First-principles data

the gas-phase dissociative electron attachment e⁻ + RuH(PF3)2 → Ru(PF3)2⁻ + H
functional: PBE0-D3(BJ)//ωB97X-D3(BJ)
remark: not checked against measurements
0 K thermochemical threshold energy: 0.80 eV

gas-phase dissociative ionization e⁻ + InEt(hmds) → In(hmds) + C2H5⁺ + 2 e⁻, hmds: bis(trimethylsilyl)amido
functional: ωB97M-V//ωB97X-D3(BJ)
remark: not checked against measurements
0 K thermochemical threshold energy: 8.55 eV

gas-phase dissociative electron attachment e⁻ + SnMe2(vinyl) → SnMe(vinyl)⁻ + CH3
functional: B2GP-PLYP-D3(BJ)//ωB97X-D3(BJ)
remark: not checked against measurements
0 K thermochemical threshold energy: 0.65 eV

gas-phase reaction e + RuH₂F₂ → RuHF₂ + H⁺ + 2e
functional: PBE0-D3(BJ)//ωB97X-D3(BJ)
remark: not checked against measurements
0 K thermochemical threshold energy: 15.96 eV

gas-phase dissociative ionization e⁻ + InMe3(NMe3) → InMe2(NMe3)⁺ + CH3 + 2 e⁻
functional: B2GP-PLYP-D3(BJ)//ωB97X-D3(BJ)
remark: not checked against measurements
0 K thermochemical threshold energy: 7.65 eV

gas-phase reaction e + AsF₂Br → AsF₂ + Br⁺ + 2e
functional: PBE0-D3(BJ)//ωB97X-D3(BJ)
remark: not checked against measurements
0 K thermochemical threshold energy: 14.64 eV

gas-phase dissociative electron attachment e⁻ + TiCl4(NMe3) → TiCl3(NMe3)⁻ + Cl
functional: ωB97M-V//ωB97X-D3(BJ)
remark: not checked against measurements; far from the other functionals
0 K thermochemical threshold energy: 1.24 eV

gas-phase dissociative ionization e⁻ + Hf(NMe2)3(OH) → Hf(NMe2)3⁺ + OH + 2 e⁻
functional: r²SCAN-D4//ωB97X-D3(BJ)
remark: not checked against measurements
0 K thermochemical threshold energy: 10.88 eV

gas-phase dissociative ionization e⁻ + InMe(nPr) → In(nPr) + CH3⁺ + 2 e⁻
functional: CCSD(T)//ωB97X-D3(BJ)
remark: not checked against measurements
0 K thermochemical threshold energy: 10.91 eV

gas-phase ion-pair formation e⁻ + GeH3(OiPr) → GeH3⁻ + OiPr⁺ (rearranged) + e⁻
functional: CCSD(T)//ωB97X-D3(BJ)
remark: not checked against measurements
0 K thermochemical threshold energy: 7.90 eV

gas-phase ion-pair formation e⁻ + HfCl(OMe)2 → HfCl(OMe)⁺ + OCH3⁻ + e⁻
functional: B2GP-PLYP-D3(BJ)//ωB97X-D3(BJ)
remark: not checked against measurements
0 K thermochemical threshold energy: 10.41 eV

gas-phase dissociative ionization e⁻ + Mo(NtBu)Cl2 → Mo(NtBu)Cl + Cl⁺ + 2 e⁻
functional: B2GP-PLYP-D3(BJ)//ωB97X-D3(BJ)
remark: not checked against measurements
0 K thermochemical threshold energy: 17.19 eV

gas-phase dissociative ionization e⁻ + SnMe2I2 → SnMeI2⁺ + CH3 + 2 e⁻
functional: B2GP-PLYP-D3(BJ)//ωB97X-D3(BJ)
remark: not checked against measurements
0 K thermochemical threshold energy: 9.92 eV

H⁻ formation from gaseous AlHBr₂ by electron-induced ion-pair dissociation, leaving AlBr₂⁺
functional: B2GP-PLYP-D3(BJ)//ωB97X-D3(BJ)
remark: not checked against measurements
0 K thermochemical threshold energy: 10.41 eV

the gas-phase ion-pair formation e⁻ + PCl2(NCO) → PCl(NCO)⁺ + Cl⁻ + e⁻
functional: ωB97M-V//ωB97X-D3(BJ)
remark: not checked against measurements
0 K thermochemical threshold energy: 7.82 eV

gas-phase dissociative electron attachment e⁻ + MgCl(NEt2) → Mg(NEt2)⁻ + Cl
functional: r²SCAN-D4//ωB97X-D3(BJ)
remark: not checked against measurements
0 K thermochemical threshold energy: 3.92 eV

electron-attachment-induced fragmentation of vapor-phase IrHCl₂ into IrCl₂⁻ and neutral H
functional: PBE0-D3(BJ)//ωB97X-D3(BJ)
remark: not checked against measurements
0 K thermochemical threshold energy: -0.24 eV

the gas-phase ion-pair formation e⁻ + (CH2SiH2)3 → C3H11Si3⁺ (SMILES [CH]1[SiH2]C[SiH2]C[SiH2]1) (rearranged) + H⁻ + e⁻, parent molecule: 1,3,5-trisilacyclohexane
functional: r²SCAN-D4//ωB97X-D3(BJ)
remark: not checked against measurements
0 K thermochemical threshold energy: 9.27 eV

the gas-phase ion-pair formation e⁻ + (SiMeCl2)2 → SiMeCl2⁺ + SiMeCl2⁻ + e⁻, parent molecule: 1,1,2,2-tetrachloro-1,2-dimethyldisilane
functional: CCSD(T)//ωB97X-D3(BJ)
remark: not checked against measurements
0 K thermochemical threshold energy: 8.47 eV

gas-phase dissociative ionization e⁻ + NHEt → C2H5 + NH⁺ + 2 e⁻, parent molecule: ethylaminyl radical
functional: r²SCAN-D4//ωB97X-D3(BJ)
remark: not checked against measurements; a ground state's spin is unsure
0 K thermochemical threshold energy: 16.85 eV

gas-phase dissociative ionization e⁻ + CH2C≡CH → CHCCH + H⁺ + 2 e⁻, parent molecule: propargyl radical
functional: B2GP-PLYP-D3(BJ)//ωB97X-D3(BJ)
remark: not checked against measurements; spin-contaminated
0 K thermochemical threshold energy: 17.69 eV

H⁻ formation from gaseous SiHBrI₂ by electron-induced ion-pair dissociation, leaving SiBrI₂⁺
functional: PBE0-D3(BJ)//ωB97X-D3(BJ)
remark: not checked against measurements
0 K thermochemical threshold energy: 10.20 eV

the gas-phase dissociative electron attachment e⁻ + GeH3(NH2) → GeH3⁻ + NH2
functional: r²SCAN-D4//ωB97X-D3(BJ)
remark: not checked against measurements
0 K thermochemical threshold energy: 1.73 eV

electron-induced dipolar dissociation (DD) of an isolated Sb(SiH₃) molecule into [SiH₃]⁺ and Sb⁻
functional: B2GP-PLYP-D3(BJ)//ωB97X-D3(BJ)
remark: not checked against measurements
0 K thermochemical threshold energy: 9.23 eV